Computed values

crystal; space group; case; functional; remark; result
TiCo(100) surface; Pnma, #62; slab thickness = 7.8 Å; DFT-PBEsol; -; mean density of states in a window of roughly ±0.2 eV centred on EF 0.908 states/eV per atom
NbCuAl2; P4/mmm, #123; neutral copper vacancy, supercell size: 32 atoms, reference: pure elements; DFT-r2SCAN; -; formation energy 1.75 eV
zirconium ditelluride (ZrTe2); P6_3mc, #186; yttrium-for-zirconium substitution, dopant: Y, 25%; HISS+SOC; -; mean density of states in a window of roughly ±0.4 eV centred on EF 0.212 states/eV per atom
YInI6; C2, #5; two-dimensional (2D) nanosheet, 2L; HSE06+D3; -; energy of cleavage 0.12 J/m2
MgLaZnIn2(100) surface; I-4m2, #119; slab thickness = 6.7 Å; DFT-HSE06; -; mean density of states in a window of roughly ±0.2 eV centred on EF 0.502 states/eV per atom
Ti6Ni3AgAl2; I4mm, #107; -; r2SCAN+rVV10; -; volume 14.7 A^3/atom
Cu2ZnGeS2Te2; Fmm2; neutral Ge vacancy, 32-atom cell; DFT-r2SCAN; -; mean density of states in a window of roughly ±0.4 eV centred on EF 0.356 states/eV per atom
Sn3SeTe2; P-3m1, #164; sulfur-for-selenium substitution, 1-in-4 replacement; rMS-RPBEl; doubtful: it includes the strain energy of another functional's geometry; energy of substitution 0.16 eV
NiCO3; R-3c; neutral C interstitial, 40-atom cell; DFT-r2SCAN; not the ground state; "theoretical largest spacing between adjacent energy levels near the Fermi level 0.760 eV; theoretical E_LUMO − E_HOMO 0.301 eV"
Ga5N2P2Sb; R3m; (11-20) surface, 3.6 Å film; HISS+SOC; -; theoretical direct band gap 2.777 eV
Mg2GeSi2O8; C2/m; neutral Ge-on-Si antisite, 26-atom cell; DFT-HSE06; -; "theoretical largest spacing between adjacent energy levels near the Fermi level 4.892 eV; theoretical E_LUMO − E_HOMO 4.892 eV"
Ti6FeIn2; P-62m, #189; hafnium-for-titanium substitution (13-fold site), 1-in-18 replacement; r2SCAN-L; doubtful: it includes the strain energy of another functional's geometry; energy of substitution 0.04 eV